DFT results

Q: What does DFT (PBEsol) give for BaPtTeO6 (space group P312)?
A: The Debye temperature (elastic) is 325.9 K.

Task: estimate the CAM-B3LYP result for monoclinic Br1 Cs2 I3 (space group No. 8).
Answer: Debye temperature (elastic) 62.79 K

Task: estimate the PET-OMAD-S (machine-learned potential) result for orthorhombic Ge3 Si1 W2 (space group No. 38).
Answer: Debye temperature (elastic) 382.6 K

Q: What does DFT (PBEsol) give for monoclinic Ag2 Ge1 Hg1 O2 Te2 (space group No. 5)?
A: The Debye temperature (elastic) is 167.1 K.

Task: estimate the DFT (PBEsol) result for monoclinic Al3 Cu2 Sr4 (space group No. 12).
Answer: Debye temperature (elastic) 238.6 K

Task: estimate the PET-OMat-S (machine-learned potential) result for PbGe3STe3 (space group Cm).
Answer: Debye temperature (elastic) 152.5 K

Task: estimate the SevenNet-0 (machine-learned potential) result for VCr2CoRh4 (space group I4/mmm).
Answer: Debye temperature (elastic) 307.9 K

Task: estimate the DFT (PBEsol) result for monoclinic Ge1 La6 S2 Te3 (space group No. 12).
Answer: Debye temperature (elastic) 252.5 K

Q: What does DFT (PBEsol) give for orthorhombic As1 Bi1 Ca2 Cd1 (space group No. 36)?
A: The Debye temperature (elastic) is 218.7 K.

Task: estimate the EAM (force field) result for orthorhombic Au2 Cu3 Pd3 (space group No. 65).
Answer: Debye temperature (elastic) 244.4 K

Q: What does DFT (PBEsol) give for monoclinic Au1 Br5 La4 (space group No. 12)?
A: The Debye temperature (elastic) is 138.7 K.

Task: estimate the DFT (PBEsol) result for orthorhombic As1 Ga3 N1 P1 (space group No. 44).
Answer: Debye temperature (elastic) 411.2 K

Task: estimate the GFN1-xTB (tight binding) result for orthorhombic Ge3 Si2 Sn1 (space group No. 20).
Answer: Debye temperature (elastic) 314.9 K

Task: estimate the MACE-MPA-0 (machine-learned potential) result for monoclinic Cd1 O6 Sr4 Zn1 (space group No. 12).
Answer: Debye temperature (elastic) 372.5 K

Q: What does DFT (r2SCAN) give for monoclinic In1 N3 O6 Tl2 (space group No. 5)?
A: The Debye temperature (elastic) is 166.3 K.

Task: estimate the PET-MAD-S 1.6 (machine-learned potential) result for In2Ga3AsSb4 (space group R3m).
Answer: Debye temperature (elastic) 232.6 K

Q: What does DFT (r2SCAN) give for MgLaSn (space group Fmmm)?
A: The Debye temperature (elastic) is 273.3 K.

Task: estimate the DFT (PBEsol) result for monoclinic Ga2 Ge2 O7 (space group No. 14).
Answer: Debye temperature (elastic) 461.5 K

Task: estimate the DFT (PBEsol) result for cubic Hf1 Ir1 Mn1 Rh1 (space group No. 216).
Answer: Debye temperature (elastic) 294.2 K

Task: estimate the DFT (PBEsol) result for rhombohedral Al2 Ga1 O6 Sc1 (space group No. 146).
Answer: Debye temperature (elastic) 752.5 K

Q: What does SevenNet-l3i5 (machine-learned potential) give for monoclinic Co4 Mn2 Pd2 Pt1 (space group No. 12)?
A: The Debye temperature (elastic) is 316.1 K.

Q: What does PET-MAD-S 1.6 (machine-learned potential) give for monoclinic La1 Lu2 N6 Y3 (space group No. 5)?
A: The Debye temperature (elastic) is 513.9 K.

Task: estimate the DFT (r2SCAN) result for monoclinic Ba4 H3 N3 Sr2 (space group No. 12).
Answer: Debye temperature (elastic) 243.3 K

Task: estimate the PET-OMat-S+D3(BJ) (machine-learned potential) result for orthorhombic Ba1 S2 Sr1 Te2 Zr1 (space group No. 63).
Answer: Debye temperature (elastic) 228.2 K

Q: What does DFT (r2SCAN) give for orthorhombic La2 Rh1 Sn4 (space group No. 38)?
A: The Debye temperature (elastic) is 235.1 K.

Task: estimate the MACE-MPA-0 (machine-learned potential) result for orthorhombic Ga5 N2 P3 (space group No. 44).
Answer: Debye temperature (elastic) 391.4 K

Task: estimate the SevenNet-0 (machine-learned potential) result for orthorhombic Al1 As1 In2 N2 (space group No. 44).
Answer: Debye temperature (elastic) 281.8 K

Task: estimate the PET-OMat-S (machine-learned potential) result for orthorhombic Ru2 Si4 Ti1 V3 (space group No. 38).
Answer: Debye temperature (elastic) 560.8 K

Q: What does DFT (PBEsol) give for rhombohedral Ni1 O3 Pt1 (space group No. 148) (remark: not the ground state)?
A: The Debye temperature (elastic) is 423.2 K.

Task: estimate the DFT (r2SCAN) result for CaPdGa2Si (space group C2).
Answer: Debye temperature (elastic) 329.9 K

Task: estimate the DFT (r2SCAN) result for triclinic In2 Na1 Ni2 (space group No. 2).
Answer: Debye temperature (elastic) 223.8 K

Q: What does MACE-MPA-0 (machine-learned potential) give for RuIrCo2Zn12 (space group Fmm2)?
A: The Debye temperature (elastic) is 289.4 K.